Simulation summary

KMgCo2Cl8 (P-1) was studied in r²SCAN+U+rVV10, where its CBM effective mass equals 15.00 m_e.
Within r²SCAN+rVV10, OsC4O4Cl2 (C2/c) is found to have an electron occupation of the 5d subshell per osmium atom of 6.6, a mean energy of the filled osmium 5d states measured from the valence band edge of -3.26 eV, an electron occupation of the 2p subshell per carbon atom of 2.1, a mean energy of the filled carbon 2p states measured from the valence band edge of -6.01 eV, an electron occupation of the 2p subshell per oxygen atom of 4.3 and a mean energy of the filled oxygen 2p states measured from the valence band edge of -6.08 eV.